Q: What does r2SCAN+rVV10 give for Se-site As (As_Se) (site 2 of 2) in Se2S (No. 4) (site fraction 1/24)?
A: The net μ_spin per cell is 1 Bohr magnetons and the largest single-site spin moment (m_max) is 0.327 Bohr magnetons.

Task: estimate the r2SCAN meta-GGA result for the (11-20) surface of Y2PTe (P63/mmc) (8.1 Å film).
Answer: work function φ 3.4 eV

Task: estimate the r2SCAN+SOC result for a (10-10)-oriented surface of CaPtSn (No. 189) (film thickness 12.7 Å).
Answer: mean density of states in a window of roughly ±0.2 eV centred on E_F 0.476 states/eV per atom

Task: estimate the HSEsol result for a (001) film of MgLa3Al (about 11 Å thick ({110} on the underlying tetragonal axes), with Lu for the outermost La).
Answer: work function φ 3.5 eV

Q: What does r2SCAN meta-GGA give for Mg3PtPd2 (No. 123)?
A: The mean density of states in a window of roughly ±0.4 eV centred on E_F is 0.261 states/eV per atom.

Q: What does HISS give for Ti-site vanadium in Ba3HfTi2O9 (No. 164) (site fraction 1/4) (remark: doubtful: the cell's symmetry or starting geometry may have kept it from a lower structure)?
A: The calculated largest spacing between adjacent energy levels near the Fermi level is 3.440 eV and the calculated energy gap between occupied and unoccupied states is 3.440 eV.

Q: What does rVV10 give for a sheet of MnTe2S6 (No. 12) (1-layer slab)?
A: The cleaving energy is 0.4 J/m^2.

Task: estimate the GGA-PBEsol result for Ta2W (Cmcm).
Answer: average volume per atom 17 Å³/atom

Task: estimate the r2SCAN meta-GGA result for Al-site Ga (Ga_Al) (6-fold site) in CaY2Cu2Al7 (No. 166) (site fraction 1/28).
Answer: substitution energy -0.1 eV

Task: estimate the r2SCAN+rVV10 result for a (11-20)-oriented surface of CoPtNiSi3 (No. 160) (film thickness 7.4 Å) (remark: doubtful: the cells may differ in a second way, such as a distortion that only some of them made, so their differences needn't come from the stated change).
Answer: specific surface energy 1.9 J/m^2

Task: estimate the HSE06 hybrid DFT result for a neutral Ni antisite on the Ga site (Ni_Ga) in La2Ni2Ga (No. 65) (30-atom simulation cell, with respect to the elemental phases) (remark: doubtful: it includes the strain energy of another functional's geometry).
Answer: E_form 1.2 eV

Q: What does DFT-LDA give for a sheet of CaTlBr3 (No. 11) (layer count 2)?
A: The calculated direct gap E_g,dir is 3.569 eV.

Q: What does optB86b-vdW give for Zr2MoB6 (No. 191)?
A: The mean density of states in a window of roughly ±0.4 eV centred on E_F is 0.352 states/eV per atom.

Task: estimate the GGA-PBEsol result for the (100) surface of Zn5Se2Te3 (Imm2) (6.3 Å film).
Answer: valence band maximum below the vacuum level 5.4 eV

Task: estimate the OFR2 result for Mo-site Ag (Ag_Mo) in Ta3W2Mo (No. 65) (25% Ag doping).
Answer: mean density of states in a window of roughly ±0.4 eV centred on E_F 0.678 states/eV per atom

Task: estimate the GGA-PBEsol result for a (100)-oriented surface of LiAg3Cl4 (No. 121) (film thickness 8.7 Å).
Answer: specific surface energy 0.2 J/m^2

Q: What does PET-OMat-S (machine-learned potential) give for KGaSe2 (No. 15) (remark: without LO-TO splitting)?
A: The maximum zone-center phonon frequency (no LO-TO splitting) is 270 cm-1.

Task: estimate the r2SCAN meta-GGA result for a (010)-oriented surface of LaYNiCu (No. 38) (film thickness 5.6 Å).
Answer: average nearest-neighbor distance 2.731 Å, slab thickness between the outermost nuclei 3.872 Å and minimum atomic pair distance r_min 2.559 Å

Q: What does r2SCAN meta-GGA give for MgCu2GeSe4 (I-42m)?
A: The hole eff. mass (directional harmonic avg.) is 0.256 m_0.

Q: What does r2SCAN+rVV10 give for neutral H in an interstitial position (H_i) in YNi4Cu8 (No. 12) (26-atom simulation cell, with respect to the elemental phases)?
A: The E_form is 0.1 eV.

Task: estimate the TM result for Co substituting for Fe in Zr3FeSi3 (C2/m) (1 in 6) (remark: doubtful: it includes the strain energy of another functional's geometry).
Answer: substitution energy -0.3 eV

Task: estimate the SG4 result for a (110)-oriented surface of AuGa (No. 62) (film thickness 4.7 Å) (remark: doubtful: it includes the strain energy of another functional's geometry).
Answer: specific surface energy 1.0 J/m^2

Q: What does TASK give for a (110) film of Ru3Ir2NiAl2 (ca. 8 Å thick, in the ordered crystal's own setting)?
A: The mean density of states in a window of roughly ±0.2 eV centred on E_F is 0.934 states/eV per atom.

Task: estimate the r2SCAN meta-GGA result for Cu substituting for Pt (site 2 of 2) in Fe4Pt3Ni (P4/mmm) (16.7% Cu).
Answer: ⟨d⟩ from the doped site to its 12 NNs 2.657 Å and ΔV/V (per-atom volumes) -1.874 %

Q: What does HISS give for a (10-10)-oriented surface of PtNi2Al3 (No. 164) (film thickness 3.6 Å) (remark: doubtful)?
A: The work function φ is 4.3 eV.

Q: What does r2SCAN meta-GGA give for a (11-20)-oriented surface of YCuSi (No. 187) (film thickness 16.3 Å)?
A: The mean density of states in a window of roughly ±0.2 eV centred on E_F is 0.524 states/eV per atom.

Q: What does GGA-PBEsol give for ZnCdHg3S2Te3 (No. 6)?
A: The average volume per atom is 29 Å³/atom.

Q: What does r2SCAN meta-GGA give for a neutral Sn-site vacancy (v_Sn) in VSnS4 (No. 74) (36-atom supercell)?
A: The mean density of states in a window of roughly ±0.4 eV centred on E_F is 0.399 states/eV per atom, the spin polarization ratio near the Fermi energy is 45.62 %, the net μ_spin per cell is 2.515 Bohr magnetons and the largest single-site spin moment (m_max) is 1.093 Bohr magnetons.

Task: estimate the HSE06 hybrid DFT result for a (11-20)-oriented surface of ZnInF6 (No. 148) (film thickness 13.2 Å).
Answer: work function φ 10.9 eV

Q: What does r2SCAN meta-GGA give for Ga4N2PAs (No. 6)?
A: The cell length a is 5.917 Å, the cell length b is 3.546 Å and the lattice parameter c is 6.152 Å.

Task: estimate the MACE-MPA-0 (machine-learned potential) result for AgNi2Cu2 (Fmm2).
Answer: average volume per atom 13 Å³/atom

Task: estimate the PET-OMAD-S (machine-learned potential) result for a neutral Cu-on-Ru antisite in Ru2CuO6 (P42/mnm) (36-atom cell, from the pure elements).
Answer: E_form 2.5 eV